Computed values

According to DFT-r2SCAN, monoclinic MgAu8Ge2 (magnesium gold germanide) (C2/m, #12) has an absolute value of eQV_zz/h at the germanium nucleus of 25.3 MHz and a maximum germanium nuclear quadrupole resonance (NQR) frequency of 4.21 MHz.
At the DFT-r2SCAN level, tetragonal Ca2Pd4Sn3As (calcium palladium tin arsenide) (P-4m2, #115) shows an absolute value of eQV_zz/h at the arsenic nucleus of 68.5 MHz and a maximum arsenic nuclear quadrupole resonance (NQR) frequency of 34.2 MHz.
According to DFT-r2SCAN, orthorhombic La-Cu-Ga compound La2Cu2Ga (Cmmm, #65) has an absolute value of eQV_zz/h at the copper nucleus of 35.1 MHz, a maximum copper nuclear quadrupole resonance (NQR) frequency of 17.6 MHz, a Ga-site V_zz of 6.49 ×10²¹ V/m², a Ga quadrupolar asymmetry parameter η_Q of 0.20, an absolute value of eQV_zz/h at the gallium nucleus of 26.8 MHz and a maximum gallium nuclear quadrupole resonance (NQR) frequency of 13.5 MHz.
At the DFT-r2SCAN level, Hf3PdAl3Ge2 (P-62m) shows an absolute value of eQV_zz/h at the palladium nucleus of 47.6 MHz, a maximum palladium nuclear quadrupole resonance (NQR) frequency of 14.3 MHz, an Al-site V_zz of -1.55 ×10²¹ V/m², an Al quadrupolar asymmetry parameter η_Q of 0.13, an absolute value of eQV_zz/h at the aluminum nucleus of 5.48 MHz and a maximum aluminum nuclear quadrupole resonance (NQR) frequency of 1.64 MHz.
According to DFT-r2SCAN, orthorhombic Mg-In-Bi compound MgIn4Bi (Cmcm, #63) has an absolute value of eQV_zz/h at the bismuth nucleus of 162 MHz and a maximum bismuth nuclear quadrupole resonance (NQR) frequency of 26.0 MHz.
At the DFT-r2SCAN level, monoclinic Ti-Nb-Mo compound Ti5Nb2Mo2 (C2/m, #12) shows an absolute value of eQV_zz/h at the molybdenum nucleus of 1.49 MHz and a maximum molybdenum nuclear quadrupole resonance (NQR) frequency of 0.433 MHz.
According to r2SCAN+U, tetragonal PtCrTaO6 (platinum chromium tantalum oxide) (P4_2nm, #102) has an absolute value of eQV_zz/h at the tantalum nucleus of 1053 MHz and a maximum tantalum nuclear quadrupole resonance (NQR) frequency of 213 MHz.
At the DFT-r2SCAN level, Mg2Pd3Ga2 (C2/m) shows an absolute value of eQV_zz/h at the gallium nucleus of 35.3 MHz and a maximum gallium nuclear quadrupole resonance (NQR) frequency of 17.7 MHz.
At the DFT-r2SCAN level, orthorhombic Al3Rh2NiZrHf2 (Amm2, #38) shows an absolute value of eQV_zz/h at the zirconium nucleus of 20.7 MHz, a maximum zirconium nuclear quadrupole resonance (NQR) frequency of 6.00 MHz, a Ni-site V_zz of 2.88 ×10²¹ V/m², a Ni quadrupolar asymmetry parameter η_Q of 0.19, an absolute value of eQV_zz/h at the nickel nucleus of 11.3 MHz and a maximum nickel nuclear quadrupole resonance (NQR) frequency of 5.67 MHz.
At the DFT-r2SCAN level, trigonal Ba-Sr-Ag-Zn compound BaSrAg2Zn2 (P-3m1, #164) shows an absolute value of eQV_zz/h at the strontium nucleus of 9.78 MHz, a maximum strontium nuclear quadrupole resonance (NQR) frequency of 1.63 MHz, an Ag-site V_zz of 8.31 ×10²¹ V/m², an Ag quadrupolar asymmetry parameter η_Q of 0.00, a Zn-site V_zz of 6.44 ×10²¹ V/m² and a Zn quadrupolar asymmetry parameter η_Q of 0.00.
At the r2SCAN+rVV10 level, orthorhombic Na2MgTe2 (sodium magnesium telluride) (Ibam, #72) shows an absolute value of eQV_zz/h at the magnesium nucleus of 2.40 MHz, a maximum magnesium nuclear quadrupole resonance (NQR) frequency of 0.705 MHz, a Te-site V_zz of -9.79 ×10²¹ V/m² and a Te quadrupolar asymmetry parameter η_Q of 0.89.
According to DFT-r2SCAN, MoRuB (Pnma) has an absolute value of eQV_zz/h at the ruthenium nucleus of 97.3 MHz, a maximum ruthenium nuclear quadrupole resonance (NQR) frequency of 28.4 MHz, a B-site V_zz of 0.76 ×10²¹ V/m², a B quadrupolar asymmetry parameter η_Q of 0.87, an absolute value of eQV_zz/h at the boron nucleus of 0.749 MHz and a maximum boron nuclear quadrupole resonance (NQR) frequency of 0.419 MHz.
At the DFT-r2SCAN level, tetragonal InRa2O3Cl (P4/nmm, #129) shows an absolute value of eQV_zz/h at the chlorine nucleus of 3.13 MHz and a maximum chlorine nuclear quadrupole resonance (NQR) frequency of 1.57 MHz.
At the r2SCAN+rVV10 level, monoclinic Rb2Li2PaS4 (rubidium lithium protactinium sulfide) (C2/m, #12) shows an absolute value of eQV_zz/h at the lithium nucleus of 0.047 MHz and a maximum lithium nuclear quadrupole resonance (NQR) frequency of 0.026 MHz.
According to r2SCAN+rVV10, orthorhombic Na2InCl5 (sodium indium chloride) (Cmcm, #63) has an absolute value of eQV_zz/h at the indium nucleus of 283 MHz and a maximum indium nuclear quadrupole resonance (NQR) frequency of 47.2 MHz.
According to r2SCAN+rVV10, rhombohedral Rb4MgAs2 (rubidium magnesium arsenide) (R-3m, #166) has an absolute value of eQV_zz/h at the arsenic nucleus of 24.8 MHz and a maximum arsenic nuclear quadrupole resonance (NQR) frequency of 12.4 MHz.
According to DFT-r2SCAN, tetragonal SrZn2WN4 (strontium zinc tungsten nitride) (I-42m, #121) has an absolute value of eQV_zz/h at the nitrogen nucleus of 1.68 MHz and a maximum nitrogen nuclear quadrupole resonance (NQR) frequency of 1.56 MHz.
At the DFT-r2SCAN level, monoclinic Ca-Ag-Ga compound Ca2Ag3Ga2 (C2/m, #12) shows an absolute value of eQV_zz/h at the gallium nucleus of 10.8 MHz and a maximum gallium nuclear quadrupole resonance (NQR) frequency of 5.84 MHz.
At the DFT-r2SCAN level, HfNb2Sn (P4/mmm) shows an absolute value of eQV_zz/h at the niobium nucleus of 48.8 MHz, a maximum niobium nuclear quadrupole resonance (NQR) frequency of 7.76 MHz, a Sn-site V_zz of 3.10 ×10²¹ V/m² and a Sn quadrupolar asymmetry parameter η_Q of 0.00.
According to DFT-r2SCAN, Ba2Pd4In3Sb (P-4m2) has an absolute value of eQV_zz/h at the antimony nucleus of 189 MHz and a maximum antimony nuclear quadrupole resonance (NQR) frequency of 56.7 MHz.
According to r2SCAN+U, triclinic La2CuRuO6 (lanthanum copper ruthenium oxide) (P-1, #2) has an absolute value of eQV_zz/h at the copper nucleus of 82.0 MHz, a maximum copper nuclear quadrupole resonance (NQR) frequency of 42.5 MHz, a Ru-site V_zz of 13.7 ×10²¹ V/m², a Ru quadrupolar asymmetry parameter η_Q of 0.17, an absolute value of eQV_zz/h at the ruthenium nucleus of 153 MHz and a maximum ruthenium nuclear quadrupole resonance (NQR) frequency of 45.5 MHz.
At the r2SCAN+rVV10 level, Ba6PtAs2N (P21/c) shows an absolute value of eQV_zz/h at the nitrogen nucleus of 0.500 MHz and a maximum nitrogen nuclear quadrupole resonance (NQR) frequency of 0.484 MHz.
At the DFT-r2SCAN level, tetragonal Hf-Mo-Ga compound Hf2MoGa5 (I4/mmm, #139) shows an absolute value of eQV_zz/h at the molybdenum nucleus of 3.82 MHz and a maximum molybdenum nuclear quadrupole resonance (NQR) frequency of 1.15 MHz.
At the r2SCAN+rVV10 level, triclinic Fe(C3H6O)2(SCN)2 (P-1, #2) shows an absolute value of eQV_zz/h at the sulfur nucleus of 35.3 MHz and a maximum sulfur nuclear quadrupole resonance (NQR) frequency of 17.7 MHz.
At the DFT-r2SCAN level, hexagonal Zr-Cu-Al compound Zr3Cu3Al2 (P6_3/mcm, #193) shows an absolute value of eQV_zz/h at the copper nucleus of 0.871 MHz, a maximum copper nuclear quadrupole resonance (NQR) frequency of 0.442 MHz, an Al-site V_zz of -0.21 ×10²¹ V/m², an Al quadrupolar asymmetry parameter η_Q of 0.00, an absolute value of eQV_zz/h at the aluminum nucleus of 0.735 MHz and a maximum aluminum nuclear quadrupole resonance (NQR) frequency of 0.220 MHz.
According to DFT-r2SCAN, hexagonal Mg-Ag-Al compound MgAg3Al2 (P6_3/mmc, #194) has an absolute value of eQV_zz/h at the aluminum nucleus of 6.56 MHz and a maximum aluminum nuclear quadrupole resonance (NQR) frequency of 1.97 MHz.
At the DFT-r2SCAN level, Nb3Ni2Si (Fd-3m) shows an absolute value of eQV_zz/h at the nickel nucleus of 2.97 MHz, a maximum nickel nuclear quadrupole resonance (NQR) frequency of 1.48 MHz, a Si-site V_zz of 0.79 ×10²¹ V/m² and a Si quadrupolar asymmetry parameter η_Q of 0.00.
According to DFT-r2SCAN, tetragonal Sc-Os-Ga compound Sc2OsGa (P4/mmm, #123) has an absolute value of eQV_zz/h at the gallium nucleus of 1.79 MHz and a maximum gallium nuclear quadrupole resonance (NQR) frequency of 0.895 MHz.
According to DFT-r2SCAN, tetragonal Ca-La-Sn compound CaLa2Sn (P4/mmm, #123) has an absolute value of eQV_zz/h at the lanthanum nucleus of 48.5 MHz, a maximum lanthanum nuclear quadrupole resonance (NQR) frequency of 10.3 MHz, a Sn-site V_zz of -2.09 ×10²¹ V/m² and a Sn quadrupolar asymmetry parameter η_Q of 0.00.
According to DFT-r2SCAN, orthorhombic CuCaSrGeSi2 (Fmmm, #69) has an absolute value of eQV_zz/h at the calcium nucleus of 0.150 MHz, a maximum calcium nuclear quadrupole resonance (NQR) frequency of 0.029 MHz, a Cu-site V_zz of 5.24 ×10²¹ V/m², a Cu quadrupolar asymmetry parameter η_Q of 0.21, an absolute value of eQV_zz/h at the copper nucleus of 27.9 MHz and a maximum copper nuclear quadrupole resonance (NQR) frequency of 14.0 MHz.
According to DFT-r2SCAN, tetragonal La-Ga-Bi compound La5Ga2Bi (I4/mcm, #140) has an absolute value of eQV_zz/h at the bismuth nucleus of 190 MHz and a maximum bismuth nuclear quadrupole resonance (NQR) frequency of 31.7 MHz.
According to r2SCAN+rVV10, monoclinic RbPdPuTe3 (rubidium palladium plutonium telluride) (P2_1/m, #11) has an absolute value of eQV_zz/h at the palladium nucleus of 150 MHz and a maximum palladium nuclear quadrupole resonance (NQR) frequency of 40.7 MHz.